{"formula": "LiNi3Cu3Sn", "sg": "Amm2, no. 38", "case": "(100) in-plane biaxial strain of -0.8%", "xc": "r2SCAN", "longest distance from Cu to its first shell of neighbours [Å]": 2.693, "strain normal to the (100) plane [%]": 0.540}
{"formula": "AgCuSnSe3", "sg": "Cm, no. 8", "case": "uniaxial [100] strain of +1.5%", "xc": "PBEsol", "longest distance from Cu to its first shell of neighbours [Å]": 2.428, "mean transverse strain [%]": -0.476}
{"formula": "Cu2Sc2S3Se", "sg": "C2, no. 5", "case": "uniaxial [100] strain of -3%", "xc": "PBEsol", "longest distance from Cu to its first shell of neighbours [Å]": 2.439}
{"formula": "CaCu3Zn2", "sg": "Cmmm, no. 65", "case": "(010) in-plane biaxial strain of -3%", "xc": "PBE", "longest distance from Cu to its first shell of neighbours [Å]": 2.629}